## CoNi3GeSi3 [Pm], on the lattice of PdNi3GeSi3
r²SCAN results
average DOS within approximately ±0.2 eV of the Fermi level: 0.296 states/eV per atom